Calculated properties

DFT (PBEsol) gives Ca3CdZn2N2As2 in Pm a median energy of the optical transitions of 3.311 eV. HSE06 hybrid DFT gives MgHf2Ni4Al in P-3m1 a calculated band gap of 0.00 eV. HSE06 hybrid DFT gives Na2SnSeTe in P21/m a calculated smallest direct gap of 1.577 eV and a median energy of the optical transitions of 3.757 eV. DFT (PBEsol) predicts that Nb8Cd in I4/mmm has a density of states within about 0.2 eV of the Fermi level of 0.984 states/eV per atom, a shear modulus (Hill average) of 40.37 GPa, a Young's modulus (Hill average) of 112.3 GPa, an elastic constant C11 of 210.2 GPa, an elastic constant C12 of 169.7 GPa and an elastic constant C13 of 132.6 GPa. PET-OMAD-S (machine-learned potential) predicts that B7As3Bi4 in R3m has a bulk modulus of 97 GPa. r2SCAN meta-GGA predicts that Au5Zn3 in P4/mmm (+1.5% (001) biaxial strain, out-of-plane dimension fixed) has a density of states within about 0.2 eV of the Fermi level of 0.229 states/eV per atom, an energy relative to the unstrained cell of 5.735 meV/atom and a mean in-plane stress, positive in tension of 3.703 GPa. rMS-RPBEl gives Sc4Mn4PbSi3 in I4mm (AFM stacking of FM (110) layers) a net moment of 0.00 μB per atom. r2SCAN meta-GGA predicts that CrV2CN2 in Fmmm (biaxially strained by -0.5% in the (001) plane) (remark: doubtful) has a calculated band gap of 0.00 eV. HSEsol predicts that Ba3Cu6SiGe2 in C2/c has a calculated band gap of 0.00 eV. r2SCAN meta-GGA gives Sn9Si7 in P3m1 (-0.75% biaxial strain in the (0001) plane) a calculated band gap of 0.00 eV. PBEsol+DMFT gives CaRh3Ge2 in P6/mmm a largest lasting moment of a d shell in the paramagnet of 0.000 μB, a largest instantaneous moment of a d shell of 1.129 μB and a mass enhancement of the quasiparticles of 1.076. HSE06+D3(BJ) gives C6H14N4O4Te2 in P-1 (at p = 2 GPa) a calculated smallest direct gap of 2.464 eV.